α-quartz SiO2 [P3221], C on Si's site next to N on O's site, charge 0, spin 1/2, about C1 symmetry, nucleus: O with 1 C at 1.39 Å and 1 Si at 1.64 Å, 2.29 Å from the atom with the most spin by PBEsol on HSE06 geometries -> isotropic ¹⁷O HFCC -0.16 MHz, A_dip(¹⁷O) (A∥ = A_iso + 2A_dip) -8.53 MHz, eQV_zz/h at the ¹⁷O nucleus -9.70 MHz, spin density integrated over the atom's Voronoi cell 0.046 electrons